According to LDA, Cu<sub>3</sub>TaS<sub>3</sub>Te (space group R3m, rhombohedral) has an elastic constant C13 of 36.82 GPa, an elastic constant C33 of 87.21 GPa, an elastic constant C44 of 38.75 GPa, a Poisson's ratio (Hill average) of 0.244, a longitudinal speed of sound in a polycrystal of 3.893 km/s and a transverse speed of sound in a polycrystal of 2.264 km/s. At the r2SCAN level, Hg<sub>3</sub>SSe<sub>2</sub> (space group Cc, monoclinic) shows a highest zone-centre vibration of the computed cell of 255.2 cm⁻¹. At the r2SCAN level, ZrNiCu<sub>4</sub> (space group F-43m, cubic) (cell parameters taken from ZrAuCu<sub>4</sub>) (remark: doubtful: two programs disagree under PBEsol) shows a Drude plasma energy (mean over directions) of 2.369 eV and a resistivity times mean free path, ρλ (mean over directions) of 33.60 10⁻¹⁶ Ω m². According to HISS, YNiHgGe2 (space group I-4m2) (remark: without LO-TO splitting) has a highest zone-center phonon frequency of 292 cm⁻¹.